Compound & Space group & Functional & Remark & ⟨d⟩ from the Li site to its 12 NNs [angstrom] \\
\hline
monoclinic Li$_{7}$Ni$_{3}$ & C2/m, #12 & DFT-r2SCAN & - & 2.669 \\
LiBrF6 & R-3m & DFT-HSE06 & doubtful: two programs disagree under PBEsol & 3.022 \\